Crystal  Symmetry  Method  Energy of formation [eV/atom]
UPa3Rb4S12  No. 229  r2SCAN+rVV10  -1.76
Al3FeYb2  No. 166  r2SCAN  -0.37
MgMnSnS4  Imma  r2SCAN  -0.97
CuNi9Ge2  No. 123  r2SCAN  -0.13
InYbBr3  No. 63  r2SCAN+rVV10  -1.61
ordered Cs0.25Na0.5Li0.25F  No. 63  r2SCAN  -2.94
Ca2Ba3Sb4  No. 12  r2SCAN+rVV10  -1.22
TlMgInCl6  P-31c  r2SCAN+rVV10  -1.66
Zr2PrLaO7  No. 74  r2SCAN  -3.76
ZnPt5Ni4  No. 123  r2SCAN  -0.22
ZrDy2Li2S6  No. 12  r2SCAN  -2.02
Mn2TaTi2  No. 63  r2SCAN  -0.08